According to DFT-PBEsol, sphalerite (ZnS) (-0.8% (001) biaxial strain) (remark: doubtful) has a mean in-plane stress, positive in tension of -0.974 GPa.
At the DFT-PBEsol level, ordered Ga0.5Al0.5P in P-4m2, tetragonal (under biaxial strain of +2% in the (001) plane, other dimensions fixed) (remark: doubtful) shows a mean in-plane stress, positive in tension of 3.587 GPa.